Computed values

We ran hybrid DFT (HSE06) on YLuSb2O8 (C2) and found that its atomic volume is 12.2 Å3/atom.
We ran DFT-PBEsol on a (110) slab of Mg5AgIn4 (P4/mmm) (9.2 Å thick) and found that its vacuum work function is 3.99 eV.
When the (110) surface of Rb2PbO3 (Pnma) (7.9 Å film) is calculated with hybrid DFT (HSE06), the conduction band minimum below the vacuum level is 1.99 eV.
We ran r²SCAN+D3(BJ) on a (010) slab of Ba2IrO3 (Immm) (4.0 Å thick) (remark: doubtful) and found that its vacuum work function is 1.69 eV.
We ran r²SCAN+SOC on a Hf dopant on a Ti site in TiW6 (R-3m) (1 of 4 replaced) (remark: doubtful: it includes the strain energy of another functional's geometry) and found that its substitution energy is 0.56 eV.
We ran DFT (LDA) on a neutral Sn vacancy defect (site 1 of 3) in ordered Sn0.25Si0.75 (Pm) (24-atom supercell) and found that its near-Fermi-level density of states (DOS, window half-width ≈ 0.4 eV) is 0.172 states/eV per atom.
We ran DFT (r2SCAN) on a neutral Ta vacancy (site 2 of 3) in TiTa5C3 (R3) (36-atom cell) and found that its near-Fermi-level density of states (DOS, window half-width ≈ 0.4 eV) is 0.473 states/eV per atom.
We ran DFT (r2SCAN) on ZnCdHg3S2Te3 (Pm) and found that its E_f is -0.36 eV atom⁻¹.
Experimentally, WO3 (phase not stated) has a band gap of 2.8 eV (orthorhombic). When WO3 (P-421m) is calculated with DD-RSH-CAM, the calculated widest DOS gap near the Fermi level EF is 3.306 eV and the calculated HOMO-LUMO gap is 3.306 eV.
When Ni2Sn2Sb (P21/m) is calculated with DFT (r2SCAN), the atomic volume is 18.8 Å3/atom.
When a Cl dopant on a Te site (next to 1 Cd and 3 Hg) in Cd3Hg2SeTe4 (R3m) (1 of 16 replaced) is calculated with r²SCAN+D4 (remark: doubtful: it includes the strain energy of another functional's geometry), the substitution energy is -0.17 eV.
When In5GaAl2N2P6 (Cm) is calculated with PET-OMAD-S (machine-learned potential), the atomic volume is 20.8 Å3/atom.
We ran DFT (r2SCAN) on a film, in (10-10) orientation, of Zr2CoGa3 (thickness ≈ 9 Å, indices referred to the ordered cell, Al substituted for the outermost Ga) and found that its vacuum work function is 3.69 eV.
We ran BEEF-vdW on a neutral Zn antisite on the Ag site (next to 12 Ag, 1 Ca and 1 Zn) in CaAg11Zn (P-1) (26-atom cell, chemical potentials of the pure elements) (remark: doubtful: it includes the strain energy of another functional's geometry) and found that its E_f is -0.03 eV.
We ran DFT (r2SCAN) on a Pd dopant on a Pt site (site 1 of 3) in Zr3Pt4 (R-3) (1 of 16 replaced) and found that its lattice parameter a is 12.61 angstrom, its lattice constant c is 5.544 angstrom, its average distance from the dopant site to its 8 nearest neighbors is 2.797 angstrom and its relative change in volume per atom is -0.142 %.
When InGa3N3As (Cm) is calculated with MACE-MPA-0 (machine-learned potential), the E_f is -0.08 eV atom⁻¹.
We ran GAM on a (100) slab of Nb4SiBi2 (I4/mcm) (10.5 Å thick) and found that its near-Fermi-level density of states (DOS, window half-width ≈ 0.2 eV) is 0.780 states/eV per atom.
When the (11-20) surface of NaRhSe2 (R-3m) (3.8 Å film) is calculated with DFT (LDA) (remark: doubtful: it includes the strain energy of another functional's geometry), the surface formation energy is 0.79 J m⁻².
We ran DFT-PBEsol on a (10-10) slab of RuCo3 (P-3m1) (4.4 Å thick) and found that its surface formation energy is 2.67 J m⁻².
When a (110) slab of WRu2Zn (Fm-3m) (4.3 Å thick) is calculated with DFT (r2SCAN), the nearest-neighbor distance averaged over all atoms is 2.471 angstrom, the film thickness (nucleus to nucleus) is 2.725 angstrom and the shortest interatomic distance is 2.401 angstrom.
When a (11-20) slab of mitrofanovite Pt3Te4 (R-3m) (4.0 Å thick) is calculated with PET-MAD-S 1.6 (machine-learned potential), the surface formation energy is 0.70 J m⁻².
We ran DFT (r2SCAN) on a Ge dopant on an As site (site 2 of 2) in Be2Si2PAs3 (C2) (1 of 24 replaced) (remark: doubtful: the k-mesh, or the interpolation on it, may be too coarse) and found that its average distance from the dopant site to its 4 nearest neighbors is 2.299 angstrom.
When a (010) slab of HfNbCoSi2 (C2/m) (3.8 Å thick) is calculated with DFT (r2SCAN), the nearest-neighbor distance averaged over all atoms is 2.390 angstrom, the film thickness (nucleus to nucleus) is 2.445 angstrom and the shortest interatomic distance is 2.266 angstrom.
We ran HISS on the (001) surface of TiSiO4 (P21/c) (9.5 Å film) and found that its calculated minimum direct band gap is 4.582 eV.